DFT results

Within r2SCAN, Ag2GdO4 in #15 is found to have an E_hull of 0.0 meV per atom, a cohesive energy (E_coh) of 4.49 eV/atom and a volumetric mass density of 8.06 g/cm^3.

Bi2IrZr4 in #140 was studied in r2SCAN, where its ⟨V_Bader⟩(Zr) equals 17.1 Å³, its ⟨V_Bader⟩(Ir) equals 24.2 Å³ and its ⟨V_Bader⟩(Bi) equals 37.9 Å³.

Within r2SCAN+rVV10, the 193Ir Mössbauer effect in ZnIrSr2 in #160 is found to have an isomer shift (IS) at the Ir site relative to Ir metal of 1.46 mm/s.

EuAu3(CN)6·3H2O in #193 was studied in r2SCAN+rVV10, where its Eu local moment equals 6.14 μ_B.

Sr2Au3Zn6 in P-62m was studied in r2SCAN, where its lightness in the CIE L*a*b* color space equals 88, its a* coordinate in CIELAB color space equals -1, its b* (CIELAB color) equals 5 and its chroma C* equals 5.

TaRuBe in P-62m was studied in r2SCAN, where its Ru–Be nearest-neighbor distance equals 2.29 Å and its Ta–Be nearest-neighbor distance equals 2.53 Å.

Within r2SCAN, Hf3Ru3Ge2Si in P-62m is found to have a Ru–Si nearest-neighbor distance of 2.45 Å, a Ru–Ge nearest-neighbor distance of 2.60 Å and a Hf–Ge nearest-neighbor distance of 2.74 Å.

Hf3Sc in #59 was studied in r2SCAN, where its imaginary dielectric function ε2 (interband only) at 3 eV equals 19 and its imaginary dielectric function ε2 (interband only) at 5 eV equals 6.0.

Within r2SCAN+rVV10, Sn3AgSe4 in #65 is found to have a ⟨V_Bader⟩(Ag) of 19.9 Å³, a ⟨V_Bader⟩(Sn) of 22.0 Å³ and a ⟨V_Bader⟩(Se) of 28.0 Å³.

Within r2SCAN, Ga2ZnAuY in #119 is found to have an elastic shear modulus of 39.0 GPa, a Young's modulus E of 103 GPa, a transverse contraction ratio of 0.33, a volumetric mass density of 8.73 g/cm^3, a bulk modulus under hydrostatic loading of 97.5 GPa and a universal elastic anisotropy index of 0.23.

Al7Mg2 in #162 was studied in r2SCAN, where its imaginary dielectric function ε2 (interband only) at 0.5 eV equals 136, its imaginary dielectric function ε2 (interband only) at 0.75 eV equals 92, its imaginary dielectric function ε2 (interband only) at 1 eV equals 57, its imaginary dielectric function ε2 (interband only) at 1.25 eV equals 44, its imaginary dielectric function ε2 (interband only) at 1.5 eV equals 35 and its imaginary dielectric function ε2 (interband only) at 2 eV equals 22.

Within r2SCAN+U, Na2BaCuV2O8 in C2/c is found to have a spontaneous magnetization of 0.062 T.

NiAg2Sr2O2Se2 in #139 was studied in r2SCAN, where its elastic shear modulus equals 41.0 GPa, its Young's modulus E equals 104 GPa, its transverse contraction ratio equals 0.27, its volumetric mass density equals 6.52 g/cm^3, its bulk modulus under hydrostatic loading equals 71.2 GPa and its universal elastic anisotropy index equals 0.45.

PdCs2Br4 in #123 was studied in r2SCAN+rVV10, where its number of 5p electrons per cesium atom in filled states equals 6.0, its centroid of the occupied Cs 5p PDOS (E_VBM = 0) equals -6.87 eV, its number of 4d electrons per palladium atom in filled states equals 8.9, its centroid of the occupied Pd 4d PDOS (E_VBM = 0) equals -1.35 eV, its number of 4p electrons per bromine atom in filled states equals 5.5 and its centroid of the occupied Br 4p PDOS (E_VBM = 0) equals -1.68 eV.

Ga3Pd2La3 in #189 was studied in r2SCAN, where its imaginary dielectric function ε2 (interband only) at 0.5 eV equals 44, its imaginary dielectric function ε2 (interband only) at 0.75 eV equals 53, its imaginary dielectric function ε2 (interband only) at 1 eV equals 47, its imaginary dielectric function ε2 (interband only) at 1.25 eV equals 39, its imaginary dielectric function ε2 (interband only) at 1.5 eV equals 30 and its imaginary dielectric function ε2 (interband only) at 2 eV equals 16.

Within r2SCAN, Sc6CuSn2 in P-62m is found to have an average interband contribution to Im(ε) in the 800–2500 nm range of 24.